Within r2SCAN-D4//ωB97X-D3(BJ), gas-phase negative ion production via e⁻ + CHF=CF → C2HF + F⁻ (parent molecule: 1,2-difluorovinyl radical) (remark: not checked against measurements) is found to have a thermodynamic threshold (T = 0 K) of -0.57 eV.